{"formula": "ZrVMn", "sg": "Imma", "xc": "r²SCAN", "theoretical E_gap [eV]": 0.00}
{"formula": "Ba2Ti6O11N2", "sg": "C2/m", "xc": "r2SCAN shifted to the HSE06 gap", "long-wavelength refractive index": 2.33, "ε∞": 5.45, "n(589 nm)": 2.46, "Δn (long-wavelength limit)": 0.191, "optical birefringence at 589 nm": 0.245, "Abbe value": 13}